DFT results

1. saddle point for the gas-phase ScCl<sub>3</sub> + SiF<sub>4</sub> → ScCl<sub>2</sub>F + SiClF<sub>3</sub> ligand-exchange reaction, singlet pathway: ωB97X-D3(BJ) Sc-Cl distance (breaking bond) 2.43 Å, Sc-Cl Mayer bond order (breaking bond) 0.62, Si-F distance (breaking bond) 1.76 Å, Si-F Mayer bond order (breaking bond) 0.70, Sc-F distance (forming bond) 2.04 Å, Sc-F Mayer bond order (forming bond) 0.35
2. the gas-phase protolysis ScCl3 + CH3SH → Sc(CH3S)Cl2 + HCl: ωB97X-D3(BJ) Sc-Cl distance (reacting bond in the first reactant) 2.27 Å, Sc-Cl Mayer bond order (reacting bond in the first reactant) 1.09, Hirshfeld charge on the Sc in the first reactant 0.70 e, H-S distance (reacting bond in the second reactant) 1.34 Å, H-S Mayer bond order (reacting bond in the second reactant) 0.98